Calculated properties

When P on In's site near the interface of Al2O3 on In-terminated InP(001) (0.4 Å into the InP from interface 1, the upper cation-terminated (001) face of InP against Al2O3, at a site bonded to 3 O + 2 P) is calculated with HISS (remark: one site in one model; shallow levels aren't counted; includes a wider rearrangement of the stack; a charge may be bound only by the small cell), the q(EF = E_VBM), InP is 2 e and the stable charge state at the CBM of InP is 0.00 e.